DFT results

interphase-boundary diffusion of Al along coincidence-matched Rh(111)/O-terminated α-quartz SiO2(0001), 13:4 surface unit cells, twist angle 13.9°, in-plane strain in SiO2 of -1.5% and -1.5%; r2SCAN meta-GGA (remark: this method missed its lab check; an idealized interface; metastable, as the host can rebuild around the defect); Al interstitial(cy) migration barrier along [-101] 1.77 eV; Al interstitial(cy) migration barrier along [1-21] 1.77 eV
Al grain-boundary diffusion in the Σ = 11 (332)[1-10] symmetric tilt GB of FCC Cu; r2SCAN meta-GGA (remark: this method missed its lab check; may depend on the cell's width); Al interstitial(cy) migration barrier along [11-3] 1.32 eV